1. CdHgSeTe [P3m1]: SCAN+rVV10 E_form -0.32 eV/atom
2. Tl2PbBr2I2 [C2/m]: HSE06 calculated bandgap energy 2.86 eV
3. Ni2Ag2Zn [I4/mmm, No. 139]: PET-OMat-S (machine-learned potential) bulk modulus K 122 GPa
4. PbCdSe2 [R3m, No. 160]: HSE06 calculated minimum direct band gap 1.848 eV
5. CrTiSi3C5 [P3m1, No. 156], -1% equibiaxial strain in (0001): CHGNet 0.3.0 (machine-learned potential) (remark: without LO-TO splitting) highest Γ-point phonon frequency 801 1/cm
6. LuAlTa2O8 [Cmmm, No. 65]: HSE06 calculated minimum direct band gap 4.133 eV
7. ScGaAl2N4 [P3m1, No. 156], -1% [0001] uniaxial strain: r2SCAN lowest zone-center optical phonon frequency (negative if imaginary) 119.7 1/cm, mean κ_lat (T = 300 K) 72.77 W/m·K, lattice contribution to the thermal conductivity normal to the c axis at room temperature 92.26 W/m·K, lattice contribution to the c-axis thermal conductivity at room temperature 33.78 W/m·K, lattice thermal conductivity (κ_xx + κ_yy + κ_zz)/3 at room temperature with one isotope per element 74.41 W/m·K
8. ScPdIn5 [P4/mmm, No. 123]: r2SCAN e-ph resistivity at room temperature (I ∥ ab) 13.87 uOhm cm, 300 K lattice-scattering resistivity along c 30.46 uOhm cm, λ_ep 0.407, mean free path l_e of conduction electrons at room temperature 9.036 nm